Formula  Case  Functional  Remark  E(0/-1) − E$_{V}$, with E$_{V}$ of amorphous HfO$_{2}$ [eV]  E(-1/-2) − E$_{V}$, with E$_{V}$ of amorphous HfO$_{2}$ [eV]
interstitial O near the interface of amorphous HfO2 on amorphous SiO2  5.0 Å into the amorphous SiO2 from interface 1, bonded to 1 O + 1 Si at charge 0, bonded to 2 Si at charge -2  r2SCAN  one site in one model; a metastable level in HSE06; the same calculation in HSE06 missed its lab check  2.56  2.73